Compound & System & Theory & Remark & Result \\
\hline
(20$\bar{2}$5) twin–matrix interface in WC-type WC & - & RPBE & not checked against measurements; a lower structure may exist; the work of separation may be too high; may not be converged & W$_{sep}$ (work of separation) 5.64 J/m^2 \\
bcc Mo(110)/O/bcc Mo(110) junction with 28.5 O atoms per nm² & written bottom/top, parallel close-packed rows & DFT (r2SCAN) & this method missed its lab check; an idealized interface; the parted faces rebuild; a lower structure may exist & work of separation along the weakest cleavage plane 1.15 J/m^2 \\
Σ3 (77$\bar{2}$)/(1 1 10) [1$\bar{1}$0] asymmetric tilt GB in bcc Ta & - & RPBE & not checked against measurements & W$_{sep}$ (work of separation) 3.88 J/m^2 \\
Σ85 (920)[001] symmetric tilt grain boundary in fcc Rh & - & RPBE & not checked against measurements & W$_{sep}$ (work of separation) 3.04 J/m^2 \\
Σ5 (001) twist grain boundary in diamond-cubic Si & - & DFT (PBEsol) & not checked against measurements & W$_{sep}$ (work of separation) 2.52 J/m^2 \\
Σ99 (771)[1-10] symmetric tilt grain boundary in rock-salt TiN & - & DFT (r2SCAN) & not checked against measurements; a lower structure may exist & W$_{sep}$ (work of separation) 2.99 J/m^2 \\
symmetric (103)[010] tilt boundary of a β-Sn bicrystal & - & RPBE & not checked against measurements; the cut leaves faces that lie above the crystal's plain ones; may depend on the cell's size & W$_{sep}$ (work of separation) 0.41 J/m^2 \\
symmetric [1$\bar{2}$10] tilt GB on the (30$\bar{3}$4) plane in hcp Re & - & RPBE & not checked against measurements; the work of separation may be too high; may not be converged; may depend on the cell's size & W$_{sep}$ (work of separation) 5.15 J/m^2 \\
the Σ15 (5-12)[11-2] symmetric tilt grain boundary in fcc Au & - & RPBE & not checked against measurements & W$_{sep}$ (work of separation) 1.01 J/m^2 \\
the Σ57 (445)[1-10] symmetric tilt grain boundary in bcc W & - & DFT (PBEsol) & not checked against measurements & W$_{sep}$ (work of separation) 5.27 J/m^2 \\
the Σ13 (431)[-111] symmetric tilt grain boundary in fcc Cu & - & DFT (r2SCAN) & not checked against measurements & W$_{sep}$ (work of separation) 2.81 J/m^2 \\
the Os2Al3-type Ru2Al3(110) / 8 F atoms per nm² / Os2Al3-type Ru2Al3(110) junction & listed from the bottom up, close-packed rows parallel & DFT (r2SCAN) & this method missed its lab check; an idealized interface; a lower structure may exist & work of separation along the weakest cleavage plane 2.51 J/m^2 \\